{"formula": "cubic B₄SbP₃", "sg": "P4̄3m", "xc": "DFT-PBEsol", "Poisson's ratio (Voigt–Reuss–Hill average)": 0.155, "empirically estimated Vickers hardness [GPa]": 20.07, "longitudinal sound velocity v_l (polycrystalline) [km s⁻¹]": 8.870, "shear sound speed (polycrystalline) [km s⁻¹]": 5.669, "Θ_D (elastic) [K]": 789.9}
{"formula": "trigonal Cd₃MgZn₂O₆ (cadmium magnesium zinc oxide)", "sg": "P31m", "case": "+1% [112̄0] uniaxial strain", "xc": "DFT-r2SCAN", "elastic strain energy [meV/atom]": 0.348, "uniaxial stress σ (positive in tension) [GPa]": 0.799}
{"formula": "orthorhombic BN", "sg": "Fmm2", "case": "-2.4% [100] uniaxial strain", "xc": "r2SCAN+rVV10", "hole eff. mass (directional harmonic avg.) [m₀]": 0.914, "elastic strain energy [meV/atom]": 14.75, "uniaxial stress σ (positive in tension) [GPa]": -22.26}
{"formula": "orthorhombic CoNi₂Si₆ (cobalt nickel silicide)", "sg": "Cmmm", "xc": "DFT (LDA)", "E_f [eV per atom]": -0.55}